Crystal, Space group, Theory, Calculated energy gap [eV]
monoclinic K4InBrCl4, No. 8, HSE06, 4.04
L12 Pd3Sn, No. 221, BEEF-vdW, 0.00